At the HSE06-D3(BJ)//r²SCAN+rVV10 level, butylsilane adsorbed on methylated amorphous SiO2 (a model of SiOCH), with 2.8 Si-CH3 and 1.4 OH per nm² (1.45 nm² cell) (remark: not checked against measurements; one patch of a glass that a learned potential made; the slab may have a lower form) shows a molecular ΔE<sub>ads</sub> (negative for binding) of -0.73 eV.